Simulation summary

- Sr3SiO5 (No. 130): r2SCAN+U ΔSCF Stokes shift of Ce³⁺ 0.46 eV